First-principles data

Crystal  Symmetry  System  lab value  Method  Result
Cu2CdSiTe2S2  C2, #5  -  -  r2SCAN  E_form -0.4 eV/atom
TiS  P-6m2, #187  (11-22)-oriented surface  -  r2SCAN  WF 3.1 eV
hexagonal close-packed Eu  -  -  Eu (phase not stated): band gap = 0 eV (metallic, no gap)  r2SCAN  calculated bandgap 0.0 eV
chalcopyrite CuAlSe2  -  -  -  r²SCAN, averaged at 300 K, over all directions  average effective mass of holes 0.99 m_0
MAX-phase Mo2GaC  -  -  density = 8.79 g/cm³ (theoretical density from lattice parameters)  LDA  ρ_calc 8.90 g/cm^3; decomposition energy (negative if stable) 26 meV per atom; electronic DOS g(EF) 0.55 per eV per atom
Ta2Ni3Ge  P6_3/mmc, #194  (11-22)-oriented surface  -  r2SCAN  WF 4.4 eV
Y3SnSe2  C2/m  -  -  r2SCAN  cell volume per atom 26 Å^3/atom
A15-type V3Ge  -  (211)-oriented surface  -  r2SCAN  WF 4.0 eV
Cu3Ga3Te4Se2  C2  (310) surface  -  r²SCAN+rVV10  surface energy σ 0.6 J m⁻²
Ti5N2  C2/c  -  -  PBEsol  cell volume per atom 13 Å^3/atom
ordered MgSe0.75S0.25  R3m, #160  -  -  r²SCAN+rVV10  separation between the STH level and the top of the valence band 0.57 eV; self-trapping energy for holes 0.16 eV
Sr4Ag3Cd  Pmm2, #25  neutral vacant strontium site (VSr), Sr-rich conditions  -  r2SCAN  formation enthalpy 1.8 eV
BaCdAl4O8  Imm2, #44  -  -  HSE06  magnetic moment per atom 0.0 μB per atom
Ag6Au3Cd2  P-1, #2  -  -  r2SCAN  compression modulus 110 GPa
Zn2SiO4-IV  -  aluminum interstitial (Al_{i})  -  r²SCAN, against HSE06's band edges  distance of the deepest charge transition level from the closer band edge 1.29 eV
Rb2SiTe5  I4/mcm, #140  -  -  an optimally tuned hybrid (PBE-based)  tuned short-range exact-exchange admixture 35.5 %; spread of the Wannier function used for tuning 2.83 Å²
CsCdAuS2  Cmme  neutral Cd vacancy  -  r²SCANh  vacancy-induced change in total magnetic moment 0.00 Bohr magnetons
monoclinic SiAs  C2/m, #12  -  -  optB86b-vdW  interlayer slip barrier per unit area 1.80 meV/Å²; energy barrier for interlayer sliding at the more resistant gap if two exist 1.80 meV/Å²
Zn8In7BP8S8  P1, #1  -  -  HSE06  magnetic moment per atom 0.0 μB per atom
CaGeO3 garnet  -  neutral vacant oxygen site (VO), O-rich conditions  -  r2SCAN  formation enthalpy 3.9 eV
Sc6SbS4  Cmcm  -  -  r2SCAN  cell volume per atom 19 Å^3/atom
orthorhombic KSCN  -  -  -  r2SCAN  magnetic moment per atom 0.0 μB per atom
Nb2C  P-3m1, #164  dilute Ca solute  -  PBEsol  solution energy of Ca on the Nb site 2.84 eV; Nb-site substitutional solution enthalpy of Ca at solute saturation 2.84 eV; change in supercell volume on replacing one niobium atom with calcium 5.5 Å3
Y12Ni6Ag  Im-3, #204  -  -  r2SCAN  ρ_calc 5.55 g/cm^3; decomposition energy (negative if stable) 15 meV per atom; cohesive energy 4.49 eV/atom; electronic DOS g(EF) 0.92 per eV per atom